Simulation summary

With HISS, we obtain for an As dangling bond (backed by one Al, one Ga and one In) with added O near the interface of Al2O3 on As-terminated In0.5Ga0.5As(001) (0.8 Å into the In0.5Ga0.5As from interface 2, the lower As-terminated (001) face of In0.5Ga0.5As against Al2O3) (remark: one site in one model; a lower structure may be missing; the passivant also bonds to other atoms; the same calculation in HSE06 missed its lab check) a transition level above valence band of In0.5Ga0.5As (+1/-1) of 0.56 eV.